First-principles data

bilayer of GaSe-type GaInS2 (S-Ga-In-S from the bottom) on ZrS2 midway between AbC AbbA and AbC BccB stacking, sites lettered from the bottom, anions in capitals, strained to a common lattice | HSE06-D3(BJ) on r2SCAN+rVV10 geometries (remark: not checked against measurements) | electrostatic potential step (vacuum above minus below) -424.4 mV